First-principles data

Compound, Case, Method, Remark, ¹⁷O C_Q [MHz]
amorphous InGaZnO4 generated with a cooling rate of 270 K/ps, "O atom (bonded to 1 In, 1 Ga and 2 Zn; 3.78 Å from the defect) at an O vacancy (charge 0; the missing O was bonded to 1 In and 2 Ga; nearest metals Ga at 1.7 Å, In at 2.0 Å, Ga at 2.1 Å, Ga at 3.0 Å and Zn at 3.3 Å)", HSE06 on r2SCAN geometries, such values missed their lab check; a learned potential made the glass, 3.25